Simulation summary

We ran r2SCAN+U on Li₂MnP₄O₁₂ in Pnma, No. 62 and found that its total magnetic moment per atom is 0.0 μ_B/atom.
When Ba₂Pt₅Si₄ in C2/m, No. 12 is calculated with r²SCAN, the nearest-neighbour Pt–Si distance is 2.35 Å and the nearest-neighbour Ba–Si distance is 3.27 Å.
When RbPdSe in C2/m, No. 12 is calculated with r2SCAN+rVV10, the calculated energy band gap is 0.0 eV.
We ran r²SCAN on BaPdIn in P2₁3, No. 198 and found that its colour parameter L* is 77, its redness (a*) is 1, its b* coordinate in CIELAB colour space is 9 and its chroma C* is 9.
We ran r²SCAN on Na₆CaCl₈ in Fm-3m, No. 225 and found that its elastic constant C11 is 45.7 GPa, its elastic constant C12 is 10.4 GPa and its elastic constant C44 is 12.1 GPa.
We ran r2SCAN+rVV10 shifted to the HSE06 gap on C₁₁H₁₁NO₄ in P2₁, No. 4 and found that its n at 589 nm along the indicatrix axis 7° from the crystallographic c axis is 1.59, its refractive index at 589 nm for light polarized almost perpendicular to the bc plane is 1.77 and its refractive index along the b axis at 589 nm is 1.79.
We ran r²SCAN on Hf₂CuBi₃ in P-4m2, No. 115 and found that its Fermi-level DOS including spin-orbit effects is 0.63 per eV per atom.
We ran r2SCAN+rVV10 on C₂₆H₂₄Cl₂FeN₈O₁₀S₂ in P-1, No. 2 and found that its energy above the convex hull is 490 meV per atom, its cohesion energy is 4.70 eV atom⁻¹ and its theoretical density is 1.81 g/cm^3.
We ran r²SCAN on HfTiCu₃ in P4/nmm, No. 129 and found that its bulk modulus is 147 GPa.
We ran r²SCAN on EuCoGe₃ in I4mm, No. 107 and found that its largest magnetic moment from the spin density integrated over an atomic sphere is 6.71 μB.
We ran r2SCAN+U on Ba₂TbWO₆ in C2/m, No. 12 and found that its me* (⊥ ab) is 0.55 m_e and its me* along b is 0.56 m_e.
We ran r²SCAN on Pd₆CuZn in P4/mmm, No. 123 and found that its nearest-neighbour Pd–Cu distance is 2.71 Å, its Pd–Pd nearest-neighbor distance is 2.71 Å and its nearest-neighbour Pd–Zn distance is 2.73 Å.
When YScCuAg in P4mm, No. 99 is calculated with r²SCAN, the nearest-neighbour Sc–Cu distance is 2.80 Å, the nearest-neighbour Sc–Ag distance is 2.93 Å and the nearest-neighbour Y–Cu distance is 3.04 Å.
We ran r²SCAN on Ca₅MgPd₆ in Immm, No. 71 and found that its unscreened intraband plasma energy is 4.69 eV, its smallest eigenvalue of the unscreened plasma frequency tensor is 4.62 eV, its lowest plasmon excitation energy is 9.70 eV, its negative of the ratio of the real to the imaginary part of the permittivity at 633 nm is 1.5, its fraction of incident sunlight absorbed by an opaque specimen is 30 % and its T_vis of a 10 nm film is 51 %.
When CuMn₃O₈ in R-3m, No. 166 is calculated with r2SCAN+U+rVV10, the real permittivity ε′ at 633 nm is 5.9 and the imaginary part of the dielectric function at 633 nm is 4.2.
When K₂Cu₃CoF₁₂ in P-1, No. 2 is calculated with r2SCAN+U, the calculated Eg (direct) is 0.10 eV.
We ran r²SCAN on LaPtP in P63/mmc (remark: metallic, and in good metals electrons carry most of the heat) and found that its electronic thermal conductivity κe at room temperature estimated using the Wiedemann-Franz law is 18 W/(m·K), its B/G is 2.48, its speed of sound (longitudinal) is 4.45 km s⁻¹, its shear-wave speed cs is 2.28 km s⁻¹, its mean acoustic wave velocity is 2.55 km s⁻¹, its Debye temperature (ΘD) is 274 K and its minimum lattice thermal conductivity κ_min is 0.65 W/(m·K).
We ran r²SCAN on Zr₃Pt₂ in P4/mbm, No. 127 and found that its imaginary part of the interband dielectric function at 3 eV is 10 and its imaginary part of the interband dielectric function at 5 eV is 8.9.
When C₈H₈N₂O₃ in P-1, No. 2 is calculated with r2SCAN+rVV10, the bulk modulus is 17 GPa.
When Ce6PuCoTl2 in Fm-3m is calculated with r²SCAN, the 6p-projected local density of states at the Fermi level per eV per thallium atom is 1.21.
When UP2O7 in P1 is calculated with r2SCAN+U, the formation energy per atom is -2.9 eV atom⁻¹. In the lab, UP2O7 (α, Pa-3) shows a formation enthalpy of -2852 kJ/mol (298 K).
When BaRh₂(P₂O₇)₂ in P-1, No. 2 is calculated with r²SCAN, the elastic constant C44 is 38.0 GPa, the elastic constant C55 is 33.9 GPa, the elastic constant C66 is 50.8 GPa, the elastic constant C14 is -0.7 GPa, the elastic constant C15 is 2.1 GPa and the elastic constant C16 is 9.5 GPa.
When Rh4Zn2InSn in P4/mmm is calculated with r²SCAN, the ωp is 4.79 eV, the rms electron group velocity at EF is 9.11 ×10⁵ m/s, the figure of merit ρ0λ is 21.4 ×10⁻¹⁶ Ω m², the lowest free-carrier plasma energy is 4.78 eV, the maximum plasma energy ħω_p is 4.82 eV and the resistivity × MFP along the best axis is 21.1 ×10⁻¹⁶ Ω m².
When Au3InSn in Pmmn is calculated with r²SCAN, the ωp is 6.31 eV, the rms electron group velocity at EF is 9.25 ×10⁵ m/s, the figure of merit ρ0λ is 12.2 ×10⁻¹⁶ Ω m², the lowest free-carrier plasma energy is 5.95 eV, the maximum plasma energy ħω_p is 6.64 eV and the resistivity × MFP along the best axis is 11.2 ×10⁻¹⁶ Ω m².